{"formula": "Ca3FeCu2O6", "sg": "C2/m", "xc": "DFT-LDA", "remark": "doubtful: it includes the strain energy of another functional's geometry", "formation energy [eV per atom]": -2.23}
{"formula": "SnTa2S4Se2", "sg": "C2/m", "xc": "rVV10", "formation energy [eV per atom]": -0.78}
{"formula": "ordered Cd0.25Zn0.75WO4", "sg": "No. 3", "xc": "r2SCAN meta-GGA", "remark": "doubtful: it includes the strain energy of another functional's geometry", "formation energy [eV per atom]": -2.12}
{"formula": "Cd2MgSSe2", "sg": "No. 36", "xc": "vdW-DF2", "formation energy [eV per atom]": -1.03}